Calculated properties

monoclinic V-In compound VIn₁₅ (C2, no. 5), two solute atoms far from each other
functional: r2SCAN meta-GGA
shortest V···V pair distance d_min: 5.604 Å

orthorhombic V-Au-Cu compound VAu₇Cu₈ (Fmmm, no. 69), closely spaced impurity pair
functional: r2SCAN meta-GGA
shortest V···V pair distance d_min: 2.056 Å

cubic Ti-V-Mo-Co compound Ti₇VMo₄Co₄ (Fd-3m, no. 227), two solute atoms far from each other
functional: r2SCAN meta-GGA
shortest V···V pair distance d_min: 5.256 Å

Ta6VMo5C2N6 (P4mm), middle pair
functional: r2SCAN meta-GGA
shortest V···V pair distance d_min: 4.309 Å